Computed values

Ti(NEtMe)4 adsorbed on α-cristobalite SiO2(101) with 4.9 single silanols per nm², coverage 0.61 per nm², reacted: TiC12H33N4 (with H from the surface, on O)
functional: RPBE-D3//r2SCAN+rVV10
remark: the same calculation in r2SCAN+rVV10 missed its lab check; other products may be lower
reactive adsorption energy from the gas (negative if exothermic): -1.81 eV

SF6 adsorbed on Si(100)-(2×1), with one F on each dimer atom, coverage 0.85 per nm², reacted: split into SF4 (unbound) and 2 × F (on Si), 2 S-F bonds opened
functional: RPBE-D3//r2SCAN+rVV10
remark: not checked against measurements; other products may be lower
reactive adsorption energy from the gas (negative if exothermic): -4.02 eV